DFT results

Crystal & System & Theory & Energy of substitution [eV] \\
\hline
M-type lutetium tantalate & Te dopant on a Ta site, 1 in 4 & r2SCAN & 8.35 \\